First-principles data

MgCdZn$_2$S$_4$ [P3m1] / PBE0@PBE / calculated direct gap E$_g$,dir: 3.313 eV